- orthorhombic Pd8NiPt (Cmmm): PET-OMat-S (machine-learned potential) formation energy 0.0 eV/atom
- tetragonal Zr2GeTiO8 (I-4): DFT-r2SCAN formation energy -3.2 eV/atom
- monoclinic Pb4Se2TeS (Cm): DFT-r2SCAN formation energy -0.6 eV/atom
- monoclinic Mg2ZnCdSe4 (Cm): r2SCAN-L formation energy -1.1 eV/atom